crystal; symmetry; case; functional; E_strained − E_unstrained [meV atom⁻¹]; uniaxial normal stress (compression negative) [GPa]
Zn₃MgO₄; I4̄2m; uniaxial [100] strain of -0.5%; GGA-PBEsol; 0.075; -0.266